Simulation summary

With hybrid DFT (HSE06), we obtain for a Bi dopant on a B site (Bi$_{\mathrm{B}}$) in zinc-blende boron monophosphide a distance from the Bi atom to its nearest neighbour, P (charge +2) of 2.36 Å, a displacement of the Bi atom from the lattice site (charge +2) of 0.08 Å, a distance from the Bi atom to its nearest neighbour, P (charge +1) of 2.40 Å, a displacement of the Bi atom from the lattice site (charge +1) of 0.10 Å, a distance from the Bi atom to its nearest neighbour, P (charge 0) of 2.42 Å and a displacement of the Bi atom from the lattice site (charge 0) of 0.37 Å.